Calculated properties

HfZrSi2As2 (P4mm), on the lattice of HfZrGe2As2
functional: optPBE-vdW
remark: doubtful
density of states within about 0.2 eV of the Fermi level: 0.379 states/eV per atom

orthorhombic Ta₂NiSi₂ (Immm)
functional: PBEsol+DMFT
largest lasting moment of a d shell in the paramagnet: 0.023 μB
largest instantaneous moment of a d shell: 0.972 μB
mass enhancement of the quasiparticles: 1.038

trigonal ordered Sc₀.₂₅Ga₀.₂₅Al₀.₅N (P3m1), +0.5% uniaxial strain along [0001]
functional: r²SCAN
remark: without LO-TO splitting
top optical phonon: 782 cm⁻¹

tetragonal Zr₂PdSi₂ (P4/mbm)
functional: r²SCAN
density of states within about 0.2 eV of the Fermi level: 0.369 states/eV per atom

monoclinic SrCuLaSe₃ (P2₁/m)
functional: r²SCAN
lowest optical phonon at the zone centre (negative if imaginary): 43.35 cm⁻¹
mean lattice thermal conductivity at 300 K: 1.061 W/(m K)
mean lattice thermal conductivity at 300 K with a single isotope of each element: 1.066 W/(m K)

triclinic AgZnInSeS₂ (P1)
functional: GGA-PBEsol
remark: doubtful: it relaxed to a cell whose proportions differ from the given one's by over 8%
shear modulus (Hill average): 19.94 GPa
Young's modulus (Hill average): 54.11 GPa
highest zone-centre vibration of the computed cell: 336.9 cm⁻¹
energy of mixing from AgZnInS3 and AgZnInSe3 in the Cm structure: 3.785 meV/atom
Poisson's ratio (Hill average): 0.357
longitudinal speed of sound in a polycrystal: 4.174 km/s

tetragonal InBSb₂ (P4̄m2), +2% uniaxial strain along [100], other dimensions held
functional: r²SCAN
lowest optical phonon at the zone centre (negative if imaginary): 29.90 cm⁻¹

indium monoantimonide, +1.2% uniaxial strain along [001]
functional: mBJ
computed band gap: 0.24 eV
measured: unstrained InSb (cubic, F-43m): band gap 0.18 eV (300 K)

tetragonal Ir₅LiAl₄ (P4/mmm), on the lattice of Ir5ZnAl4
functional: r²SCAN
resistivity at 300 K: 3.3 μΩ cm

tetragonal LaHfPd₂ (P4/mmm)
functional: PBEsol+DMFT
largest lasting moment of a d shell in the paramagnet: 0.026 μB
largest instantaneous moment of a d shell: 0.794 μB
mass enhancement of the quasiparticles: 1.006

cubic Pt₃Al (Pm3̄m), -2.25% uniaxial strain along [111], other dimensions held
functional: r²SCAN
density of states within about 0.2 eV of the Fermi level: 0.624 states/eV per atom
mean Fermi velocity: 4.095 10⁵ m/s
energy relative to the unstrained cell: 10.18 meV/atom
uniaxial stress, positive in tension: -10.23 GPa

orthorhombic AuPd (Pmmn), on the lattice of AuCu
functional: LDA
density of states within about 0.2 eV of the Fermi level: 0.718 states/eV per atom
mean Fermi velocity: 4.344 10⁵ m/s

tetragonal ScPtPdZn (I4̄m2)
functional: MACE-MPA-0 (machine-learned potential)
lowest optical phonon at the zone centre (negative if imaginary): 98.11 cm⁻¹

orthorhombic SnGeC (F222)
functional: r²SCAN
remark: doubtful: the cell and its end members may not have kept one structure
energy of mixing from Ge2C and Sn2C in the I-4m2 structure: 106.5 meV/atom

trigonal LaAuSbH (P3m1)
functional: r²SCAN
highest zone-centre vibration of the computed cell: 1369 cm⁻¹

In3Ga4P6As (R3m), -1.5% biaxial strain in the (0001) plane
functional: HSE
remark: without LO-TO splitting
top optical phonon: 391 cm⁻¹

trigonal ordered Zr₀.₇₅Hf₀.₂₅Al₂ (P3m1)
functional: r2SCAN+SOC
energy of formation: -0.59 eV per atom

orthorhombic ordered Al₀.₅Ga₀.₅N (Pmn2₁)
functional: MS-B86bl
volume: 11.0 Å³ per atom

rhombohedral Ag₄SrAs₂ (R3̄m)
functional: MS-B86bl
energy of formation: -0.34 eV per atom

orthorhombic Bi₄Se₃O₄ (Amm2)
functional: HSE
computed band gap: 1.24 eV

SiGe7 (P-4m2), at 4 GPa
functional: r²SCAN
remark: without LO-TO splitting
top optical phonon: 419 cm⁻¹

cubic Sr₂AlAsO₆ (Fm3̄m), +2% uniaxial strain along [111]
functional: GGA-PBEsol
remark: without LO-TO splitting
top optical phonon: 772 cm⁻¹

orthorhombic MoCoRh₅Ga (Pmmm)
functional: SevenNet-l3i5 (machine-learned potential)
shear modulus (Hill average): 79.09 GPa
Young's modulus (Hill average): 214.3 GPa
highest zone-centre vibration of the computed cell: 229.2 cm⁻¹
energy of mixing from MoRh6Ga and MoCo6Ga in the P4/mmm structure: -5.370 meV/atom
Poisson's ratio (Hill average): 0.355
longitudinal speed of sound in a polycrystal: 5.654 km/s

HfNb2Se6 (P-31m)
functional: HSE06+D3(BJ)
lowest optical phonon at the zone centre (negative if imaginary): 91.54 cm⁻¹

hexagonal KTlS₂ (P6̄m2)
functional: r²SCAN
energy of formation: -0.71 eV per atom

tetragonal TiCoSi (P4/nmm)
functional: BEEF-vdW
volume: 13.3 Å³ per atom

orthorhombic Ta₂ZrMoP₄ (Pmm2)
functional: GGA-PBEsol
energy of formation: -1.01 eV per atom

orthorhombic Zr₂Ag₃Ge (Pmm2), on the lattice of Zr2Zn3Ge
functional: MACE-MPA-0 (machine-learned potential)
remark: without LO-TO splitting
top optical phonon: 318 cm⁻¹

monoclinic magnesium hexafluorostannate (C2/m)
functional: r²SCAN
density: 3.754 g/cm³
mean distance to the nearest neighbour: 1.968 Å
lattice constant b: 5.571 Å
lattice constant c: 5.365 Å
β of the conventional cell: 125.1 °
mean distance from the Sn site to its 6 nearest neighbours: 1.967 Å

tetragonal TiTaCo₂Ge₂ (P4mm)
functional: SevenNet-0 (machine-learned potential)
remark: doubtful: it relaxed to a cell whose proportions differ from the given one's by over 8%
energy of formation: -0.53 eV per atom

monoclinic Cd₂BeZnS₂Se₂ (Pm)
functional: r2SCAN+D3(BJ)-ATM
remark: doubtful: it includes the strain energy of another functional's geometry
energy of formation: -0.86 eV per atom

MgBeSi2P4 (I-4)
functional: GGA-PBEsol
mean electron mass: 0.42 electron masses